DFT results

Formula; Symmetry; Method; Fröhlich coupling constant α for electrons; Conduction-band polaron binding energy [meV]; e⁻ polaron eff. mass [m_0]; Fröhlich α (holes); Hole-polaron binding energy E_b [meV]; Mean longitudinal optical phonon energy [meV]
InAuTi; F-43m; r2SCAN meta-GGA; 0.122; 3.1; 0.71; 0.206; 5.3; 26